Computed values

Formula & Space group & Functional & Average volume per atom [Å^3/atom] \\
\hline
Fe$_6$La$_{12}$Sn & Im$\bar{3}$, no. 204 & r²SCAN & 28.9 \\